| formula | space group | method | remark | hole eff. mass (directional harmonic avg.) [m₀] |
|---|---|---|---|---|
| NaSnF2Cl | P2_1/m | HSE06 | doubtful | 1.494 |